{"compound": "Hf2Mn4Zn3C3", "space_group": "Cmcm", "method": "DFT-PBEsol", "density [g/cm³]": 9.74, "energy above competing phases [meV/atom]": -8, "states at Fermi level [per eV per atom]": 0.54}